Computed values

amorphous HfO₂ with 6.7 OH/nm², reaction O-H* + ZrCp(NMe2)3 → O-Zr(C5H5)(NMe2)2* + HNMe2 (ZrCp(NMe2)3 = (cyclopentadienyl)tris(dimethylamido)zirconium) at a full inhibitor layer of butanethiol (bound by BuSH + OH* → C4H9S* + H2O; 3.3 per nm²), cell footprint 1.19 nm² / HSE06-D3(BJ)//r²SCAN+rVV10 (remark: not checked against measurements; a surface atom is drawn up, over an unknown barrier; from a constrained structure, not a true saddle; one patch of a glass that a learned potential made) / ΔE‡ relative to the separated reactants 0.85 eV / ΔE‡ (from the adsorbed state) 1.68 eV